Simulation summary

According to r²SCAN, Ta$_{2}$Mo$_{4}$B$_{3}$C (Amm2) (remark: doubtful: the cell and its end members may not have kept one structure) has an E$_{mix}$ (ref. TaMo$_{2}$B$_{2}$ and TaMo$_{2}$C$_{2}$, both P4/mbm) of 42.21 meV per atom.